Simulation summary

Task: estimate the r2SCAN meta-GGA result for PtRhCa2N (P4/mmm, tetragonal).
Answer: ε2 at 0.5 eV excluding the intraband (Drude) term 40, ε2 at 0.75 eV excluding the intraband (Drude) term 31, ε2 at 1 eV excluding the intraband (Drude) term 32, ε2 at 1.25 eV excluding the intraband (Drude) term 25, ε2 at 1.5 eV excluding the intraband (Drude) term 23 and ε2 at 2 eV excluding the intraband (Drude) term 14

Q: What does r2SCAN meta-GGA give for ordered NiIn0.5Ga2.5 (Immm, orthorhombic)?
A: The ε2 at 3 eV excluding the intraband (Drude) term is 21 and the ε2 at 5 eV excluding the intraband (Drude) term is 7.1.